DFT results

FeCo3Ni2 [P3m1] by PET-OMat-S (machine-learned potential) -> volume 10.9 Å³/atom
ordered Ga0.5Al0.5As0.5Sb0.5 [R3m] by PET-MAD-S 1.6+D3(BJ) (machine-learned potential) -> shear modulus (Hill average) 33.86 GPa, Young's modulus (Hill average) 85.66 GPa, elastic constant C11 111.2 GPa, elastic constant C12 38.35 GPa, elastic constant C13 30.66 GPa, elastic constant C33 124.3 GPa
ZnMn2Cs3F9 [P63/mmc] by r²SCAN -> net magnetic moment 0.00 μB/atom
PdCo3 [Imm2], (010)-plane biaxial strain: -3.6%, cell clamped out of plane by MEAM (force field) -> energy relative to the unstrained cell 72.79 meV/atom, mean in-plane stress, positive in tension -29.31 GPa
OsMgSr2O6 [Fm-3m], under +4.5% shear between [110] and [001] by GGA-PBEsol -> mean distance to the nearest neighbour 2.089 Å, shortest distance from Mg to its first shell of neighbours 2.015 Å, longest distance from Mg to its first shell of neighbours 2.016 Å
HfGeO4 [Cmmm], +1.5% uniaxial strain along [010], other dimensions held by GGA-PBE -> mean distance to the nearest neighbour 1.964 Å, shortest distance from Ge to its first shell of neighbours 1.919 Å, longest distance from Ge to its first shell of neighbours 1.985 Å
MnS [Cmc21], under +4.5% shear between [100] and [010] by GGA-PBEsol -> net magnetic moment 0.00 μB/atom
Be2CaAs2 [P-3m1] by r²SCAN (remark: doubtful: it includes the strain energy of another functional's geometry) -> formation energy -0.75 eV/atom
In2GeHfO7 [Cm] by GGA-PBEsol -> shortest distance from Ge to its first shell of neighbours 1.729 Å, longest distance from Ge to its first shell of neighbours 1.791 Å
WHfO5 [Pmn21], -0.5% strain applied along the [100] axis by RPBE -> mean electron effective mass 0.81 m_e
Zr2NO [R-3m], pressure: 10 GPa by RPBE -> density of states within about 0.2 eV of the Fermi level 0.375 states/eV per atom, mean Fermi velocity 7.643 10⁵ m/s
ordered Sn0.75Si0.25O2 [Immm] by GGA-PBEsol (remark: without LO-TO splitting) -> highest zone-center phonon frequency 797 cm-1
AlFe2B2 MAB phase by AM05 (remark: doubtful: it includes the strain energy of another functional's geometry) -> formation energy -0.48 eV/atom
SnPbGe2 [P-4m2] by optB86b-vdW -> volume 31.3 Å³/atom
ReSnS2Te2 [P-6m2] by PBE+D3(BJ) -> density of states within about 0.2 eV of the Fermi level 0.514 states/eV per atom, spin polarisation near the Fermi level 12.15 %, largest spin moment on one atom 0.344 μB
Sn2In2Ag2Au3 [Imm2], (100)-plane biaxial strain: -2.25%, cell clamped out of plane by PW91 -> density of states within about 0.2 eV of the Fermi level 0.339 states/eV per atom